Ga3AsP2O12 (C2) was studied in PBEsol, where its m_e* equals 0.57 m_e.

NbTaY2O8 (P2) was studied in r²SCAN, where its m_e* equals 3.78 m_e.